Computed values

With r2SCAN meta-GGA, we obtain for tetragonal Co3Pd4RuSi4 in I-42m a total magnetic moment per atom of 0.31 Bohr magnetons per atom.
With DFT (PBEsol), we obtain for trigonal CdO3Sr2 in P-3m1 a formation energy of -2.24 eV atom⁻¹.
Calculations on rhombohedral ILiNi2O6 in R3 with r²SCAN+rVV10 yield a formation energy of -1.11 eV atom⁻¹.
Calculations on monoclinic Al2S3 in C2/m (-1% isotropic strain within the (001) plane) with HSE06+D3(BJ) yield a calculated smallest valence-to-conduction band gap at the same k-point of 3.279 eV, an elastic strain energy of 1.813 meV/atom and an avg. in-plane stress (+ = tension) of -1.360 GPa. Experiment gives unstrained Al2S3 (P61) a band gap of 4.1 eV.
With HSEsol+SOC, we obtain for LaNi2P2 in I4/mmm (-1% biaxial strain in the (001) plane) a density of states within about 0.2 eV of the Fermi energy of 0.422 states/eV per atom.
Calculations on monoclinic BIn4NP4 in Cm with HSE06 hybrid DFT yield a volume per atom of 20.2 A^3/atom.
Calculations on Ga5Al2As4Sb3 in R3m (-1.5% biaxial strain in the (10-10) plane, other dimensions held) with SevenNet-0 (machine-learned potential) yield a wavenumber of the lowest-lying optical phonon at the Brillouin zone centre (negative if imaginary) of 21.22 cm^-1.
Calculations on rhombohedral Ge5SSe3Te in R3m with PET-OMAD-S (machine-learned potential) yield a volume per atom of 22.3 A^3/atom.
With r²SCAN0+SOC, we obtain for trigonal O6PtSrW in P312 a calculated bandgap of 4.21 eV.
With DFT (PBEsol), we obtain for Pd3Al in P4/mbm an incompressibility of 185 GPa.
Calculations on Cs2SrCdBi2 in P-4m2 with HSE12 (remark: without LO-TO splitting) yield a maximum zone-center phonon frequency (no LO-TO splitting) of 140 cm^-1.
With DFT (PBEsol), we obtain for rhombohedral Na4P2Zn in R-3m a volume per atom of 24.6 A^3/atom.
Calculations on Bi3S3O2 in I4/mmm with r²SCAN+D3(BJ) (remark: without LO-TO splitting) yield a maximum zone-center phonon frequency (no LO-TO splitting) of 531 cm^-1.
With HSE06 hybrid DFT, we obtain for tetragonal BiCaZn in I4/mmm a density of states within about 0.2 eV of the Fermi energy of 0.223 states/eV per atom, a polycrystalline shear modulus in the Voigt-Reuss-Hill approximation of 14.05 GPa, a polycrystalline Young's modulus (Hill) of 37.94 GPa, an elastic stiffness c11 of 79.03 GPa, an elastic stiffness c12 of 38.06 GPa and an elastic stiffness c13 of 16.58 GPa.
With r2SCAN meta-GGA, we obtain for Mg2STe in P3m1 a mass density of 3.103 g/cm3, a mean nearest-neighbor separation of 2.560 Å, a cell length a of 4.291 Å, a c of 13.98 Å and a ⟨d⟩ from the Mg site to its 4 NNs of 2.633 Å.
Calculations on rock-salt ZrN in Fm-3m (+1.2% uniaxial strain along [001]) with DFT (PBEsol) yield a phonon resistivity ρph perpendicular to c at T = 300 K of 11.18 uOhm cm, a phonon-limited electrical resistivity ρc at 300 K of 12.90 uOhm cm, an electron-phonon coupling constant λ of 0.706 and an electron MFP at 300 K of 5.833 nm. Experiment gives unstrained ZrN (Fm-3m) an electron–phonon coupling constant of 0.67. Experiment gives unstrained ZrN (cubic (A1), Fm-3m) a resistivity of 13.6 μΩ cm.